Simulation summary

Q: What does DFT-HSE06 give for Cd₃K₂F₈ (#12)?
A: The computed least direct gap is 5.98 eV and the computed band gap with spin-orbit coupling is 5.82 eV.

Q: What does DFT-HSE06 give for NbNaN₂ (#166)?
A: The computed least direct gap is 2.22 eV and the computed band gap with spin-orbit coupling is 1.89 eV.